First-principles data

At the r²SCAN+rVV10 shifted to the HSE06 gap level, MnCa₂BaSe₄ (No. 63) shows a calculated onset energy in excess of the band gap E_g of 0.67 eV, an E_onset (direct absorption, α = 10/μm) of 3.61 eV, an absorption coefficient at 589 nm from direct transitions of 0.00 per μm and an ideal solar cell efficiency for a 0.5 μm thick absorber with direct absorption only of 2.6 %.

At the r²SCAN+rVV10 shifted to the HSE06 gap level, Cd₂BaAsP (No. 156) shows a calculated onset energy in excess of the band gap E_g of 0.12 eV, an E_onset (direct absorption, α = 10/μm) of 2.18 eV, an absorption coefficient at 589 nm from direct transitions of 8.9 per μm and an ideal solar cell efficiency for a 0.5 μm thick absorber with direct absorption only of 30.2 %.

According to r²SCAN shifted to the HSE06 gap + SOC, BiAgBaTe₃ (No. 11) has a calculated onset energy in excess of the band gap E_g of 0.42 eV, an E_onset (direct absorption, α = 10/μm) of 1.52 eV, an absorption coefficient at 589 nm from direct transitions of 25 per μm and an ideal solar cell efficiency for a 0.5 μm thick absorber with direct absorption only of 15.8 %.

At the r²SCAN shifted to the HSE06 gap + SOC level, AuLiF₂ (No. 166) shows a calculated onset energy in excess of the band gap E_g of 1.16 eV, an E_onset (direct absorption, α = 10/μm) of 3.25 eV, an absorption coefficient at 589 nm from direct transitions of 0.00 per μm and an ideal solar cell efficiency for a 0.5 μm thick absorber with direct absorption only of 1.5 %.

At the r²SCAN shifted to the HSE06 gap level, Sc2S3 (C2/c) shows a calculated onset energy in excess of the band gap E_g of 0.52 eV, an E_onset (direct absorption, α = 10/μm) of 3.02 eV, an absorption coefficient at 589 nm from direct transitions of 0.00 per μm and an ideal solar cell efficiency for a 0.5 μm thick absorber with direct absorption only of 9.8 %.

According to r²SCAN+U+rVV10 shifted to the HSE06 gap, VSnTlI₆ (No. 149) has a calculated onset energy in excess of the band gap E_g of 0.19 eV, an E_onset (direct absorption, α = 10/μm) of 0.80 eV, an absorption coefficient at 589 nm from direct transitions of 2.9 per μm and an ideal solar cell efficiency for a 0.5 μm thick absorber with direct absorption only of 14.8 %.

According to r²SCAN shifted to the HSE06 gap, Zn₂RbSbH₂ (No. 63) has a calculated onset energy in excess of the band gap E_g of 0.82 eV, an E_onset (direct absorption, α = 10/μm) of 3.55 eV, an absorption coefficient at 589 nm from direct transitions of 0.00 per μm and an ideal solar cell efficiency for a 0.5 μm thick absorber with direct absorption only of 4.3 %.

According to r²SCAN shifted to the HSE06 gap + SOC, SnGaAgTe₄ (No. 82) has a calculated onset energy in excess of the band gap E_g of 0.35 eV, an E_onset (direct absorption, α = 10/μm) of 1.81 eV, an absorption coefficient at 589 nm from direct transitions of 26 per μm and an ideal solar cell efficiency for a 0.5 μm thick absorber with direct absorption only of 22.0 %.